The Mg–Ti complex (MgAl–TiAl) in aluminium nitride (charge -1, spin 1/2, about Cs symmetry, nucleus: N with 3 Al at 1.87 Å and 1 Ti at 2.09 Å, 2.09 Å from the atom with the most spin) was studied in PBEsol on HSE06 geometries, where its ¹⁴N isotropic hyperfine coupling constant equals -3.44 MHz, its nitrogen-14 anisotropic hyperfine parameter (A∥ − a)/2 equals 1.22 MHz, its C_Q(¹⁴N) equals 0.24 MHz and its spin density integrated over the atom's Voronoi cell equals 0.035 electrons.